First-principles data

G0W0@r²SCAN, before the exciton predicts that Lu2O2S [P-3m1, No. 164] has a calculated QP gap Eg (G₀W₀, no e–h interaction) of 4.77 eV.

G0W0@r²SCAN, before the exciton gives verbeekite (PdSe2) a calculated QP gap Eg (G₀W₀, no e–h interaction) of 0.34 eV.